First-principles data

Task: estimate the HSE06 result for CsNaMoCl$_6$ (#149).
Answer: calculated band gap 1.53 eV

Task: estimate the HSE06 result for ordered WGe$_{0.2}$Si$_{0.8}$ (#123).
Answer: calculated band gap 0.00 eV

Q: What does optB86b-vdW give for Ga2PSb (C2/m)?
A: The calculated band gap is 0.00 eV.

Q: What does mBEEF give for ordered In$_{0.25}$Al$_{0.75}$Sb (#121)?
A: The calculated band gap is 1.34 eV.

Task: estimate the HSE06 result for Ga3PAsSb (Cm).
Answer: calculated band gap 1.19 eV

Q: What does HSE06 give for Hf$_2$Sn (#65)?
A: The calculated band gap is 0.00 eV.

Task: estimate the LDA+U result for Mg6TiO8 (Fm-3m) (+1.5% uniaxial strain along [001]).
Answer: calculated band gap 4.20 eV

Task: estimate the DD-PBE0 result for Ti$_3$TeO$_5$ (#157).
Answer: calculated band gap 2.67 eV

Q: What does HSE06 give for AlBPSb (P3m1) (+1% biaxial strain in the (0001) plane)?
A: The calculated band gap is 1.32 eV.

Q: What does r²SCAN give for CaPt2SiGe (I4mm)?
A: The calculated band gap is 0.00 eV.

Q: What does HSE03 give for In2Al2N3P (Cm) (+1.5% uniaxial strain along [001])?
A: The calculated band gap is 0.30 eV.

Q: What does HSE06 give for Cd$_3$Ag (#65)?
A: The calculated band gap is 0.00 eV.